Calculations on In₂Ga₃Bi (C2/m) with DFT-r2SCAN yield an imaginary part of the interband dielectric function at 0.5 eV of 118, an imaginary part of the interband dielectric function at 0.75 eV of 89, an imaginary part of the interband dielectric function at 1 eV of 63, an imaginary part of the interband dielectric function at 1.25 eV of 55, an imaginary part of the interband dielectric function at 1.5 eV of 46 and an imaginary part of the interband dielectric function at 2 eV of 31.
Calculations on ScCuZn₂ (F-43m) with DFT-r2SCAN yield an imaginary part of the interband dielectric function at 3 eV of 8.6 and an imaginary part of the interband dielectric function at 5 eV of 12.